r2SCAN with HSE06 band edges predicts that Y3Si on amorphous HfO2 (remark: a learned potential made the glass; doubtful) has a p-type Schottky barrier height of 4.579 eV.
HSE06 with r2SCAN's spin-orbit shift gives Mo0.75W0.25S2/MoSe2 bilayer a computed E_g(MoSe2) of 1.795 eV and a computed E_g(Mo0.75W0.25S2) of 2.064 eV.
r2SCAN+rVV10 predicts that P-3m1 La2O3(0001)/Fm-3m TiN(100) (remark: an idealized interface; this method failed its lab check) has an inverse interface capacitance 1/C_i (ions frozen) of -0.2 m²/F and an EOT adder in the frozen-ion approximation of -0.1 Å.
a dielectric-dependent hybrid+SOC gives Sr0.5Pb0.5SnO3/KTaO3 grown on KTaO3(001) (remark: this method failed a lab check: barrier for electrons) a CBO (KTaO3 − Sr0.5Pb0.5SnO3) of -0.337 eV.
HSE06+SOC predicts that Al0.1875Ga0.8125As/AlAs0.8125P0.1875 on AlAs0.8125P0.1875(001) has a CBO (AlAs0.8125P0.1875 − Al0.1875Ga0.8125As) of -0.149 eV, a VBO (Al0.1875Ga0.8125As − AlAs0.8125P0.1875) of 0.579 eV, a computed E_g(Al0.1875Ga0.8125As) of 1.562 eV and a computed E_g(AlAs0.8125P0.1875) of 1.992 eV.
r2SCAN+rVV10 predicts that CuPd(110)/corundum-type Ga2O3(01−12) (remark: this method failed a lab check: a work of adhesion's change between two substrates) has a work of separation (WoS) of 1.56 J/m2, an adhesion energy W_ad (capped at twice the metal's surface energy) of 1.56 J/m2 and a Young–Dupré contact angle of 102 °.
r2SCAN with HSE06 band edges gives a Ti2AlC/InP(110) Schottky junction (remark: this method failed a lab check: a barrier's change between two contacts on one III–V crystal; this method failed a lab check: a barrier's change between two nitrides or other such compounds on Si or Ge) an n-type Schottky barrier height of 0.16 eV and a p-type Schottky barrier height of 1.18 eV.
r2SCAN+rVV10 gives I-42d AgAlS2(101) on F-43m TaRuSb(110) a work of interfacial separation of 1.72 J/m2, a shortest film–substrate distance of 2.45 Å and an interface dipole potential of 0.33 eV.